First-principles data

r2SCAN+rVV10+SOC run on AgCu2Al2 (#8) finished: density of states within about 0.2 eV of the Fermi level = 0.166 states/eV per atom
HISS run on Ga3BiSeTe5 (#8) finished: calculated smallest direct gap = 0.831 eV
r²SCAN run on Zn5S3SeTe (#44) (remark: without LO-TO splitting) finished: top optical phonon = 314 cm⁻¹
HSE12s run on Ti2TaCu3 (#47) (remark: doubtful: it relaxed to a cell whose proportions differ from the given one's by over 8%) finished: calculated band gap = 0.0 eV